First-principles data

r2SCAN+rVV10 run on bare TiN(100), MoOF4 adsorbed, 1.16 nm² cell (remark: not checked against measurements) finished: energy of molecular adsorption, with negative values meaning bound = -5.26 eV